{"formula": "TiBrI2", "sg": "Ama2", "case": "+2% uniaxial strain along [010]", "xc": "HSE06+D3(BJ)", "net magnetic moment μ [μ_B/atom]": 0.25}